Computed values

Task: estimate the r2SCAN+rVV10 with PBEsol's Born charges and ε∞ result for perovskite-type BaTiO3 co-doped on the Ti sublattice with 1 Ga and 1 Nb per 8 formula units (most stable arrangement identified, unstressed, Cm (No. 8), pseudo-cubic frame a ≤ b ≤ c, mechanically clamped monodomain at 0 K) (remark: this method missed its lab check; the cell is polar, so this may be a frozen ferroelectric's response).
Answer: isotropic average of the static dielectric tensor 64.8, static relative permittivity along the a axis 78.6, total (electronic + ionic) dielectric constant along b 78.6 and static relative permittivity along the c axis 37.3

Q: What does rev-vdW-DF2 give for the reaction RuCl2(CO)3* → RuCl(CO)3* + Cl* on Al-terminated RuAl(100) (remark: this method puts whole depositions too far uphill)?
A: The energy of reaction with all species adsorbed separately is -0.76 eV.

Task: estimate the r2SCAN result for B on Si's site next to a vacancy of Si in zinc-blende SiGe (space group F-43m) (an ordered alloy, in its lowest form at each charge) (remark: the spin is unsure; the pair may not be bound; not checked against measurements).
Answer: lowest principal elastic dipole moment at charge -2 and EF = Ev (positive sign: defect expands the lattice) -16.8 eV, intermediate principal value of the force dipole tensor (elastic dipole, positive for dilation of the crystal) in the -2 charge state, EF at the valence band top -15.1 eV and P1 in the -2 charge state for EF = Ev (elastic dipole principal values ordered P1 ≥ P2 ≥ P3, positive for dilatation of the crystal) -10.3 eV

Q: What does PBEsol give for a 2-atom Cu cluster on bare β-Si3N4(0001) (lowest form found, unreacted with the surface) (remark: the same calculation in r2SCAN+rVV10 missed its lab check; the surface is metastable, as it has a lower form)?
A: The island binding energy per atom with respect to well-separated adatoms (> 0 if bound) is 0.11 eV, the single-atom removal energy, referenced to an isolated adatom on the surface is 0.23 eV, the energy per metal atom referenced to the bulk phase of the metal is 0.36 eV and the average binding energy per atom of the supported cluster, free-atom reference (positive = bound) is 3.72 eV.

Task: estimate the optB88-vdW//rev-vdW-DF2 result for IrO(CH2CHCHCH2)(a) → Ir(CH2CHCHCH2)(a) + O(a) on the Ir(211) facet (remark: this method puts whole depositions too far uphill).
Answer: energy of reaction with all species adsorbed separately -0.63 eV

Q: What does r2SCAN+rVV10 give for one Ga atom on free-standing graphene with a six-atom hole (one ring) whose 6 rim atoms are replaced by N (where it lands, in a periodic sheet of 66 atoms)?
A: The work function of the atom-bearing side is 4.04 eV.

Q: What does PBEsol ΔSCF on r2SCAN+rVV10 geometries give for a C atom (bonded to 2 H, C and Zn, and to Hf of the surface) of intact adsorbed ZnEt2 on bare, unpassivated (-111) surface of the monoclinic polymorph of HfO2 (adsorption density 0.76 nm⁻²) (remark: not checked against measurements)?
A: The core-level C 1s binding-energy shift (relative to C bonded to 2 H, C and Zn in gaseous ZnEt2) is -0.81 eV.

Q: What does r2SCAN+rVV10 give for the reaction Mg-O + H2O → Mg-OH + H-O of one molecule with one Mg-O bond in MgSiO3 (amorphous) (at one 1.97 Å bond picked for a low transition state and for a low product, with the attacked Mg bonded to 4 O, and the leaving O to 1 Si and 2 Mg at angles of 91° and 141° to the bond, before the molecule comes) (remark: a learned potential made the glass)?
A: The net atomic charge on the attacked Mg (Bader) is 1.70 e and the leaving O Bader charge is -1.64 e.

Task: estimate the ωB97M-V/C-PCM//B3LYP-D4 result for the transformation of Mo(O)2(OH)(OMo(O)2(OH)) into Mo(O)2(OH)2 and Mo(O)2(OH)(OOH) by reaction with H2O2 under aqueous conditions (1 M undissociated species in pure water, implicit solvent only) (remark: checked against only a few measurements).
Answer: reaction Gibbs energy ΔrG at 25 °C 11.2 kJ mol⁻¹

Task: estimate the LAK with a full core hole on r2SCAN geometries result for an O atom (neighbours Zn at 1.92 Å (which has 5 O), Zn at 1.98 Å (5 O), Zn at 2.01 Å (4 O), In at 2.19 Å (5 O)) in a-InGaZnO (In:Ga:Zn = 1:1:2) (no defects, quench #3, broadening = 1 eV, energy calibrated to expt. ZnO peak) (remark: such values missed their lab check; a learned potential made the glass).
Answer: oxygen K-edge photoabsorption onset (defined by σ reaching 0.25 Mb) 531.90 eV, normalized first moment of the O K-edge XAS spectrum over 528–548 eV 538.72 eV, photon energy of the 1st of 3 absorption maxima at the oxygen K edge 534.9 eV, O K-edge absorption peak energy (2nd of 3 peaks) 537.4 eV and photon energy at the 3rd of 3 O K-edge absorption maxima 539.8 eV

Task: estimate the rev-vdW-DF2 result for the dissociation step *SiCl2(CH3)2 → *SiCl2CH3 + *CH3 on the (0001) facet of Ru (remark: this method missed its lab check; the path may rise further; only an estimate, as no saddle converged; further bonds break past the saddle).
Answer: activation energy (Ea) relative to the adsorbed reactant state 0.24 eV and transition-state energy relative to the gas-phase reactant -0.47 eV

Task: estimate the r2SCAN+rVV10 result for Cl-covered Mo(110) at a coverage of 4.8 Cl atoms/nm², starting from the clean surface (A = 0.84 nm² per surface cell).
Answer: number of back bonds broken in the simulation cell 0.0

Task: estimate the r2SCAN result for B1 LaSb (r2SCAN-optimized geometry) (remark: without dispersion, so weakly bound layers or chains may lie too far apart; its Fermi surface is small, so slight doping could change this greatly).
Answer: product of bulk resistivity and electron mean free path, ρ₀λ, for constant mean free path 306 ×10⁻¹⁶ Ω m²

Task: estimate the DD-PBE0 result for O interstitial in amorphous In-Ga-Zn-O (In:Ga:Zn = 5:1:6) (at a site where it rests at charge 0 as a peroxide ion, with O bonded to Zn at 2.15 Å, In at 2.26 Å, Zn at 2.45 Å, and O bonded to Zn at 2.01 Å, In at 2.23 Å, Ga at 2.32 Å) (remark: a learned potential made the glass; not checked against measurements, and a related check on crystals missed; a single hole may be bound too weakly; one site in one model; includes a lasting rearrangement of the glass).
Answer: E_CBM - E(−/0) 0.06 eV, E_CBM - E(2−/−) 1.43 eV, acceptor ionization energy (−/0) 2.79 eV and E(2−/−) - E_VBM 1.43 eV

Task: estimate the r2SCAN+rVV10//rev-vdW-DF2 result for the AlH2* + NiCl2* → AlH2Cl* + NiCl* step on the (110) surface of NiAl with mixed Al/Ni termination (remark: this method puts whole depositions too far uphill).
Answer: energy of reaction with all species adsorbed separately -0.36 eV

Task: estimate the r2SCAN+rVV10 result for the reaction [C4H3N]H* + Hf(NMe2)4 → [C4H3N]Hf(NMe2)3* + HNMe2 (Hf(NMe2)4 = tetrakis(dimethylamido)hafnium) at a full inhibitor layer of pyrrole (bound by pyrrole → C4H4N* + ½ H2; 4.7 per nm²), less one molecule per cell, on clean (110) surface of tungsten (slab cell with a surface area of 1.48 nm²) (remark: not checked against measurements).
Answer: ΔE‡ relative to the separated reactants -0.94 eV, Ea from the adsorbed state 0.24 eV, adsorbed-product state energy with respect to the isolated reactants -1.42 eV and energy of the separated products relative to the separated reactants -1.21 eV

Q: What does r2SCAN ΔSCF on r2SCAN+rVV10 geometries give for a C atom (bonded to H and 2 C) of intact adsorbed acetylacetone (enol) on pristine copper (111) substrate (adsorption density 1.14 nm⁻²) (remark: its lab check passed, but had no case like this)?
A: The C 1s core-level binding energy relative to EF (calibrated against one experimental peak) is 284.39 eV.

Task: estimate the r2SCAN+rVV10 result for the antipolar Pbca phase of HfO2 with Ca substituted on 3.12% of the cation sites and 1.56% of the O sites vacant for charge compensation (on a (111) polar-phase template at -1% epitaxial strain, in its own energetically favored orientation, one Hf31CaO63 quasirandom configuration) (remark: not checked against measurements).
Answer: pseudocubic short-axis length 4.986 Å, intermediate pseudocubic lattice parameter 5.051 Å and longest edge of the pseudocubic cell 5.212 Å

Q: What does r2SCAN+rVV10 give for polar orthorhombic (Pca21) Hf0.5Zr0.5O2 with S on 3.12% of the anion sites (fully relaxed, one Hf16Zr16O62S2 special quasirandom structure (SQS), single-domain, x_1 along the long axis and x_3 along P, with P referenced to fluorite) (remark: not checked against measurements)?
A: The elastic stiffness coefficient c11 (Voigt notation) is 386 GPa, the elastic stiffness coefficient c22 (Voigt notation) is 369 GPa, the elastic stiffness coefficient c33 (Voigt notation) is 351 GPa, the elastic stiffness coefficient c23 (Voigt notation) is 127 GPa, the elastic stiffness coefficient c13 (Voigt notation) is 111 GPa and the elastic stiffness coefficient c12 (Voigt notation) is 162 GPa.

Task: estimate the r2SCAN + transition-state theory result for hydrogen interstitial (H_i) in amorphous InGaZnO4 (number of atoms: 168, sample index: 6) (remark: a learned potential made the glass; the activation energy is too high, to judge by measurements).
Answer: activation energy of the defect's diffusivity at charge +1, 100 to 400 °C 1.36 eV and log10 of the pre-exponential factor of the diffusion coefficient in cm²/s, q = +1, from 100 to 400 °C -1.7

Task: estimate the r2SCAN result for crystalline silicon (Fd-3m) with 2.3×10²⁰ cm⁻³ of arsenic impurities occupying 0.463% of the lattice sites (neutral dopants in a periodic supercell, undoped r2SCAN lattice parameters, without SOC) (remark: the same calculation in HSE06 missed its lab check).
Answer: m*_opt (undoped host, rigid bands, same electron concentration) 0.308 m_e and unscreened plasmon energy of the undoped host at matched electron density in the rigid-band approximation (RBA) 1.01 eV

Q: What does B2GP-PLYP-D3(BJ)//ωB97X-D3(BJ) give for gaseous CoBr3 (name: cobalt tribromide) (remark: the triplet is spin-contaminated, so the true gap may differ much)?
A: The spin-state splitting E_triplet − E_quintet (no ZPE) is 0.51 eV.

Q: What does scalar-relativistic r2SCAN give for a free pair of neutral barium and lanthanum atoms (most stable electronic state found within the spin-unrestricted approach)?
A: The ⟨S²⟩(R = 1.4 Å) is 8.76, the ⟨S²⟩(R = 1.5 Å) is 8.76, the ⟨S²⟩(R = 1.6 Å) is 8.76, the ⟨S²⟩(R = 1.8 Å) is 3.76, the ⟨S²⟩(R = 2 Å) is 3.76 and the ⟨S²⟩(R = 2.2 Å) is 3.77.

Task: estimate the DD-RSH-CAM result for a N atom occupying an O lattice site (N_O) in orthorhombic HfZrO4 (space group #65) (Wyckoff site 4g with 1 Hf and 2 Zr neighbors at an average distance of 2.10 Å) (remark: this method missed its lab check).
Answer: acceptor ionization energy (−/0) 2.76 eV and E_CBM - E(−/0) 3.69 eV